Simulation summary

DFT (PBEsol) gives Ag2 Mg1 Sn1 Te4 (space group I-4) (uniaxial ε_[100] = +2.4%, ε⊥ = 0) an E_strained − E_unstrained of 3.040 meV/atom and a σ_uniaxial (tensile > 0) of 1.230 GPa.
DFT-LDA predicts that wurtzite AlN (space group P63mc) (+0.5% uniaxial strain along [0001]) has an E_strained − E_unstrained of 0.267 meV/atom and a σ_uniaxial (tensile > 0) of 1.668 GPa.
PBEsol+D3(BJ) predicts that Al1 P1 Si1 (space group P3m1) (biaxially strained by -4.5% in the (0001) plane) has an E_strained − E_unstrained of 53.74 meV/atom and a mean in-plane stress (negative in compression) of -9.995 GPa.
r2SCAN+D3(BJ)-ATM gives Sn2S3Se (space group P-1) (+0.8% biaxial strain in the (100) plane) an E_strained − E_unstrained of 1.435 meV/atom and a mean in-plane stress (negative in compression) of 1.160 GPa.